Compound & Functional & Remark & Result \\
\hline
a-Mo$_{64}$Nb$_{36}$ & r2SCAN meta-GGA & a learned potential made the glass; this method failed its lab check & thermal conductivity at 100 K 2.99 W/(m·K); thermal conductivity at 150 K 4.28 W/(m·K); thermal conductivity at 200 K 5.51 W/(m·K); thermal conductivity at 250 K 6.73 W/(m·K); thermal conductivity at 400 K 10.4 W/(m·K); thermal conductivity at 500 K 12.8 W/(m·K) \\
a-Ni$_{34}$Zr$_{25}$Ti$_{24}$P$_{17}$ & r2SCAN meta-GGA & a learned potential made the glass; this method failed its lab check & thermal conductivity at 100 K 1.62 W/(m·K); thermal conductivity at 150 K 2.28 W/(m·K); thermal conductivity at 200 K 2.90 W/(m·K); thermal conductivity at 250 K 3.50 W/(m·K); thermal conductivity at 400 K 5.31 W/(m·K); thermal conductivity at 500 K 6.53 W/(m·K) \\
amorphous Zr54W28Al18 & r2SCAN meta-GGA & a learned potential made the glass; this method failed its lab check & thermal conductivity at 600 K 9.75 W/(m·K) \\
a-W$_{80}$Si$_{20}$ & r2SCAN meta-GGA & a learned potential made the glass; this method failed its lab check & thermal conductivity at 100 K 1.94 W/(m·K); thermal conductivity at 150 K 2.74 W/(m·K); thermal conductivity at 200 K 3.52 W/(m·K); thermal conductivity at 250 K 4.28 W/(m·K); thermal conductivity at 400 K 6.56 W/(m·K); thermal conductivity at 500 K 8.11 W/(m·K) \\
a-W$_{67}$Si$_{33}$ & r2SCAN meta-GGA & a learned potential made the glass; this method failed its lab check & thermal conductivity at 600 K 8.97 W/(m·K) \\
a-Ni$_{52}$Hf$_{35}$Al$_{13}$ & r2SCAN meta-GGA & a learned potential made the glass; some cells are partly ordered; this method failed its lab check & thermal conductivity at 100 K 1.81 W/(m·K); thermal conductivity at 150 K 2.54 W/(m·K); thermal conductivity at 200 K 3.25 W/(m·K); thermal conductivity at 250 K 3.94 W/(m·K); thermal conductivity at 400 K 5.99 W/(m·K); thermal conductivity at 500 K 7.36 W/(m·K) \\
a-Zr$_{36}$Ir$_{26}$Cu$_{21}$Ta$_{17}$ & r2SCAN meta-GGA & a learned potential made the glass; this method failed its lab check & thermal conductivity at 600 K 8.94 W/(m·K) \\
a-Ni$_{64}$Ir$_{18}$P$_{18}$ & r2SCAN meta-GGA & a learned potential made the glass; this method failed its lab check & thermal conductivity at 600 K 13.0 W/(m·K) \\
a-W$_{30}$Ni$_{25}$P$_{25}$Ta$_{20}$ & r2SCAN meta-GGA & a learned potential made the glass; this method failed its lab check & thermal conductivity at 600 K 8.04 W/(m·K) \\
a-Ti$_{39}$Al$_{30}$W$_{25}$Ta$_6$ & r2SCAN meta-GGA & a learned potential made the glass; some cells are partly ordered; this method failed its lab check & thermal conductivity at 600 K 8.42 W/(m·K) \\
a-Ni$_{70}$W$_{30}$ & r2SCAN meta-GGA & a learned potential made the glass; some cells are partly ordered; this method failed its lab check & thermal conductivity at 600 K 11.4 W/(m·K) \\
a-W$_{74}$P$_{18}$Pt$_8$ & r2SCAN meta-GGA & a learned potential made the glass; this method failed its lab check & thermal conductivity at 100 K 1.92 W/(m·K); thermal conductivity at 150 K 2.72 W/(m·K); thermal conductivity at 200 K 3.49 W/(m·K); thermal conductivity at 250 K 4.24 W/(m·K); thermal conductivity at 400 K 6.52 W/(m·K); thermal conductivity at 500 K 8.06 W/(m·K) \\
melt-quenched amorphous N$_{50}$W$_{36}$Si$_{14}$ & r2SCAN meta-GGA & a learned potential made the glass; this method failed its lab check & thermal conductivity at 100 K 0.569 W/(m·K); thermal conductivity at 150 K 0.778 W/(m·K); thermal conductivity at 200 K 0.973 W/(m·K); thermal conductivity at 250 K 1.16 W/(m·K); thermal conductivity at 400 K 1.75 W/(m·K); thermal conductivity at 500 K 2.17 W/(m·K) \\
a-Ti$_{50}$Zr$_{50}$ & r2SCAN meta-GGA & a learned potential made the glass; this method failed its lab check & thermal conductivity at 600 K 10.0 W/(m·K) \\
a-W$_{57}$Ti$_{35}$Zn$_8$ & r2SCAN meta-GGA & a learned potential made the glass; some cells are partly ordered; this method failed its lab check & thermal conductivity at 600 K 9.93 W/(m·K) \\
a-W$_{76}$Mo$_{24}$ & r2SCAN meta-GGA & a learned potential made the glass; some cells are partly ordered; this method failed its lab check & thermal conductivity at 600 K 12.7 W/(m·K) \\
a-W$_{80}$Mo$_{20}$ & r2SCAN meta-GGA & a learned potential made the glass; some cells are partly ordered; this method failed its lab check & thermal conductivity at 100 K 2.38 W/(m·K); thermal conductivity at 150 K 3.39 W/(m·K); thermal conductivity at 200 K 4.37 W/(m·K); thermal conductivity at 250 K 5.36 W/(m·K); thermal conductivity at 400 K 8.39 W/(m·K); thermal conductivity at 500 K 10.5 W/(m·K) \\
a-Ni$_{70}$Si$_{30}$ & r2SCAN meta-GGA & a learned potential made the glass; this method failed its lab check & thermal conductivity at 100 K 2.63 W/(m·K); thermal conductivity at 150 K 3.80 W/(m·K); thermal conductivity at 200 K 4.89 W/(m·K); thermal conductivity at 250 K 5.95 W/(m·K); thermal conductivity at 400 K 9.06 W/(m·K); thermal conductivity at 500 K 11.1 W/(m·K) \\
a-Cu$_{66}$Si$_{34}$ & r2SCAN meta-GGA & a learned potential made the glass; some cells are partly ordered; this method failed its lab check & thermal conductivity at 600 K 12.1 W/(m·K) \\
a-Nb$_{30}$Cu$_{20}$Ni$_{20}$Ti$_{15}$Zr$_{15}$ & r2SCAN meta-GGA & a learned potential made the glass; this method failed its lab check & thermal conductivity at 100 K 2.17 W/(m·K); thermal conductivity at 150 K 3.06 W/(m·K); thermal conductivity at 200 K 3.90 W/(m·K); thermal conductivity at 250 K 4.72 W/(m·K); thermal conductivity at 400 K 7.18 W/(m·K); thermal conductivity at 500 K 8.86 W/(m·K) \\
a-Ni$_{63}$W$_{20}$B$_{17}$ & r2SCAN meta-GGA & a learned potential made the glass; this method failed its lab check & thermal conductivity at 100 K 2.23 W/(m·K); thermal conductivity at 150 K 3.20 W/(m·K); thermal conductivity at 200 K 4.13 W/(m·K); thermal conductivity at 250 K 5.03 W/(m·K); thermal conductivity at 400 K 7.70 W/(m·K); thermal conductivity at 500 K 9.47 W/(m·K) \\
a-Ni$_{50}$Al$_{29}$B$_{12}$Si$_9$ & r2SCAN meta-GGA & a learned potential made the glass; some cells are partly ordered; this method failed its lab check & thermal conductivity at 100 K 1.91 W/(m·K); thermal conductivity at 150 K 2.75 W/(m·K); thermal conductivity at 200 K 3.52 W/(m·K); thermal conductivity at 250 K 4.26 W/(m·K); thermal conductivity at 400 K 6.43 W/(m·K); thermal conductivity at 500 K 7.87 W/(m·K) \\
a-Ni$_{44}$Ta$_{31}$B$_{18}$P$_7$ & r2SCAN meta-GGA & a learned potential made the glass; this method failed its lab check & thermal conductivity at 100 K 1.68 W/(m·K); thermal conductivity at 150 K 2.37 W/(m·K); thermal conductivity at 200 K 3.03 W/(m·K); thermal conductivity at 250 K 3.68 W/(m·K); thermal conductivity at 400 K 5.65 W/(m·K); thermal conductivity at 500 K 7.00 W/(m·K) \\
a-W$_{53}$Y$_{47}$ & r2SCAN meta-GGA & a learned potential made the glass; the alloy has partly unmixed; this method failed its lab check & thermal conductivity at 600 K 7.97 W/(m·K) \\